Calculated properties

compound	symmetry	method	result
Y2ScAg3	P4/mmm	r²SCAN	formation energy per atom -0.29 eV per atom
Pd6Pt5Cu	Cmmm	r²SCAN	small-sphere absorption in water over the 400–700 nm range 13 μm²/μm³; small-sphere absorption in water over the 700–1350 nm range 2.3 μm²/μm³
SrAgAuSn2	I-4m2	r²SCAN	intensity reflection coefficient at 450 nm 53 %; intensity reflection coefficient at 550 nm 47 %; intensity reflection coefficient at 633 nm 42 %; intensity reflection coefficient at 650 nm 42 %
CuCdF4	I4/mcm	r²SCAN+U	formation energy per atom -2.20 eV per atom
Hf6Pd7Al16	Fm-3m	r²SCAN	C11 242 GPa; C12 94.2 GPa; C44 99.8 GPa
CaCu(CO3)2	P-1	r²SCAN+U	average net Bader charge per Ca atom 1.67 e; average net Bader charge per Cu atom 1.33 e; average net Bader charge per C atom 2.37 e; average net Bader charge per O atom -1.29 e
wurtzite-derived Mg2SbN3	Cmc21	r²SCAN	C11 220 GPa; C12 90.6 GPa; C13 82.1 GPa; C22 212 GPa; C23 76.8 GPa; C33 196 GPa
K2TlUBr6	C2/m	r²SCAN+U	Nv at 300 K 5.3e+20 cm⁻³; energy separation to the next valence band of the same spin 0.04 eV; energy separation between the spin-up and spin-down valence-band maxima 2.00 eV